First-principles data

| Formula | System | Theory | Remark | Result |
|---|---|---|---|---|
| TMS-functionalized α-cristobalite SiO₂(101) with 2.4 O-TMS and 2.4 OH per nm² | Ru atom (in O4Ru; bonded to 4 O) of reacted RuO4 (turned into CH3O4Ru (with CH3 from the slab, on Si)), adsorbed at an areal density of 0.61/nm² | r2SCAN on r2SCAN+rVV10 geometries | one of several forms of this termination; other products may be lower; less sure, as electrons probably drifted into a level that the hole pulls down | Bader charge on Ru in the core-hole state, including the charge of the hole 1.49 e; adsorbate's uptake of Bader electrons in response to core ionisation (overstates the charge transfer) 0.65 |
| clean Ru(0001) surface | surface Ru atom (bonded to 9 Ru, and to O and C of the adsorbate; level with the adsorbate-free surface's top heavy atom) beside reacted W(CO)6 (split into C5O5W (on Ru) and CO (on Ru)), adsorbed at an areal density of 0.99/nm² | r2SCAN on r2SCAN+rVV10 geometries | other products may be lower | Bader charge on Ru in the ground state 0.20 e; Bader charge on Ru in the core-hole state, including the charge of the hole -0.11 e |
| clean (110)-oriented RuAl surface | surface Ru atom (bonded to 6 Al and 4 Ru, and to Cl of the adsorbate; 0.1 Å above the adsorbate-free surface's top heavy atom) beside intact adsorbed HCl, adsorbed at an areal density of 1.00/nm² | r2SCAN on r2SCAN+rVV10 geometries | at best metastable, as a reacted form is lower | Bader charge on Ru in the ground state -1.61 e; Bader charge on Ru in the core-hole state, including the charge of the hole -1.45 e |
| free-standing monolayer 1H-MoS₂ at 2% biaxial tension with two S vacancies, one in each face and as close as possible, plus one adsorbed Ru atom | at its adsorption site | r2SCAN+rVV10 | - | Bader charge on the Ru atom 0.06 e; Hirshfeld magnetic moment of Ru 1.88 μ_B; total magnetic moment 2 μ_B; shortest Ru-Mo distance 2.56 Å |